Calculated properties

- Cs2ScInF6 (No. 225), (110) face, 10.0 Å film: DFT (PBE) electron affinity 2.28 eV
- Nb2MoWSe8, two-dimensional (2D) nanosheet: r2SCAN meta-GGA electron affinity 5.55 eV
- HfZrPtS6, sheet: HSE06@PBE electron affinity 4.66 eV
- GaBN2 (No. 156), (11-20) face, 7.2 Å film: r2SCAN meta-GGA electron affinity 3.00 eV
- PdPtTa4S4Se8, two-dimensional (2D) nanosheet: HSE06 hybrid DFT (remark: doubtful: the step to a band edge, which was taken from another method's bands, may not hold here) electron affinity 5.43 eV
- In2PBr (No. 31), two-dimensional (2D) nanosheet, 1 layer: PBE+D3(BJ) electron affinity 5.24 eV
- Ge2TeSe, sheet: DFT-LDA electron affinity 3.54 eV
- ilmenite-type LiNbO3 (No. 148), (0001) face, 9.4 Å film: optB88-vdW electron affinity 2.96 eV; vs measured: LiNbO3 (R3c): electron affinity 1.5 eV
- BeCd4Se2Te3 (No. 8), (010) face, 4.3 Å film: HSE06@PBE electron affinity 3.25 eV
- alpha-cristobalite GeO2 (No. 92), (001) face, 7.3 Å film: PW91 electron affinity 6.20 eV
- W4SSe7 (Cm), sheet, 2 layers: r²SCAN+D3(BJ) (remark: doubtful) electron affinity 3.60 eV
- HfO2 (P42/nmc), (100) surface, 9.0 Å film: DFT (PBE) electron affinity 1.93 eV; vs measured: HfO2 (phase not stated): electron affinity 2.7 eV
- YSc2N3 (No. 139), (110) face, 6.9 Å film: r2SCAN meta-GGA electron affinity 2.74 eV
- ordered GaAs0.8Sb0.2 (No. 44), (100) face, 8.2 Å film: HSE06@PBE electron affinity 3.70 eV
- YSc2In2N5 (No. 44), (010) face, 4.6 Å film: r²SCAN+rVV10 electron affinity 2.70 eV
- zinc-blende CdTe (F-43m), (110) surface, 9.1 Å film: DFT-LDA electron affinity 4.02 eV; vs measured: CdTe (cubic, F-43m): electron affinity 4.28 eV
- CaBr2, (001) thin film, about 11 Å thick: HSE06 hybrid DFT electron affinity 1.91 eV
- C (Fd-3m), (110) surface, 15.1 Å film, hydrogen-capped: DFT (PBEsol) electron affinity 0.94 eV
- Ta2O5 (No. 59), (010) face, 19.7 Å film: DFT (PBE) electron affinity 4.54 eV; vs measured: Ta2O5 (phase not stated): electron affinity 3.2 eV
- YScN2 (No. 12), (010) face, 8.3 Å film: RPBE electron affinity 1.98 eV
- Hf2Zr2Se5S3, two-dimensional (2D) nanosheet: DFT (PBE) electron affinity 5.17 eV
- AlSb (No. 216), (110) face, 8.8 Å film: HSE06@PBE electron affinity 3.77 eV; vs measured: electron affinity 3.6 eV (single crystal, (110) face, 300 K)
- AgAlCl4 (C2/m), sheet, 2 layers: DFT-LDA electron affinity 3.84 eV
- ordered Hg0.5Zn0.5Se (No. 186), (10-10) face, 3.6 Å film: r²SCAN+D3(BJ) electron affinity 4.23 eV